According to r2SCAN+rVV10, a substitutional Cl impurity at the O site (3-fold site) in GaInMn2O6 (R3) (on 1 of 24 sublattice sites) has a ΔE_sub of 2.97 eV.

According to MACE-MPA-0 (machine-learned potential), Cu substituting for Ru (site 2 of 2) in 6H-BaRuO3 (P63/mmc) (1 in 6) has a ΔE_sub of 0.77 eV.

According to GGA-PBEsol, a substitutional Sb impurity at the Se site (site 2 of 3) in Mo3Se3Te5W (P3m1) (on 1 of 9 sublattice sites) (remark: doubtful: it includes the strain energy of another functional's geometry) has a ΔE_sub of 1.52 eV.

At the r²SCAN level, Al substituting for Si (4-fold site) in Sr2Zn4GeSi3 (P-4m2) (1 in 12) shows a ΔE_sub of -0.21 eV.

At the r2SCAN+rVV10 level, a substitutional Fe impurity at the Si site (site 3 of 3) in 6H-CSi (on 1 of 24 sublattice sites) shows a ΔE_sub of 3.88 eV.

According to rev-vdW-DF2, a substitutional Ga impurity at the Sn site (site 3 of 4) in La2MgSn9 (P4/mmm) (on 1 of 18 sublattice sites) has a ΔE_sub of 0.16 eV.

At the r²SCAN level, Au substituting for Ru in Sc4RuZnGa2 (R-3m) (1 in 4) shows a ΔE_sub of -0.35 eV.

According to LAK, a substitutional Na impurity at the Al site in AlO4W (C2/m) (on 1 of 6 sublattice sites) (remark: doubtful: it includes the strain energy of another functional's geometry) has a ΔE_sub of 3.21 eV.

According to r2SCAN+SOC, a substitutional Sb impurity at the As site in As2In5N2P (Cm) (on 1 of 6 sublattice sites) (remark: doubtful: it includes the strain energy of another functional's geometry) has a ΔE_sub of 0.85 eV.

According to r2SCAN+rVV10, Te substituting for Br (site 1 of 3) in ZrIBr2 (Amm2) (1 in 16) has a ΔE_sub of 1.19 eV.

At the r²SCAN level, Ag substituting for In in MgLa3Pt2AuIn2 (Amm2) (1 in 8) shows a ΔE_sub of 0.61 eV.

At the optB88-vdW level, a substitutional Bi impurity at the S site in 2H-NbS2 (P63/mmc) (on 1 of 16 sublattice sites) (remark: doubtful: it includes the strain energy of another functional's geometry) shows a ΔE_sub of 2.39 eV.

According to r²SCAN, a substitutional Cr impurity at the Nb site in C3NbTa2W (R3m) (on 1 of 4 sublattice sites) has a ΔE_sub of 1.85 eV.

According to rVV10, a substitutional Li impurity at the Hf site in CdI2-type HfS2 (on 1 of 9 sublattice sites) has a ΔE_sub of 5.07 eV.

According to GGA-PBEsol, a substitutional Pb impurity at the Ge site in Ge3Ti5 (P63/mcm) (on 1 of 12 sublattice sites) has a ΔE_sub of 2.19 eV.

According to GGA-PBEsol, a substitutional Zn impurity at the Tl site in AgCl6PdTl2 (Fm-3m) (on 1 of 8 sublattice sites) has a ΔE_sub of 2.80 eV.